Simulation summary

Calculations on the gas-phase ligand-exchange reaction CuI + SiCl4 → CuCl + SiCl3I with r2SCAN-D4//ωB97X-D3(BJ) (remark: not checked against measurements) yield a reaction enthalpy at 298 K of 62.9 kJ/mol.
Calculations on the homogeneous gas reaction WOF4 + HCOOH → W(HCOO)(OH)F4 (addition route) with PW6B95-D3(BJ)//ωB97X-D3(BJ) (remark: not checked against measurements; a species has a lower isomer) yield a reaction enthalpy at 298 K of 4.0 kJ/mol.
With PW6B95-D3(BJ)//ωB97X-D3(BJ), we obtain for the vapor-phase conversion of IrCl3 to Ir((CH3)3CNH)Cl2 by protonolysis with (CH3)3CNH2 (byproduct HCl) (remark: the same calculation in ωB97M-V missed its lab check on transition metals' reaction enthalpies; strong spin-orbit coupling is left out) a reaction enthalpy at 298 K of -48.4 kJ/mol.
Calculations on the gas-phase ligand-exchange reaction CoCl2 + SiH2I2 → CoClI + SiH2ClI with PBE0-D3(BJ)//ωB97X-D3(BJ) (remark: not checked against measurements) yield a reaction enthalpy at 298 K of -27.1 kJ/mol.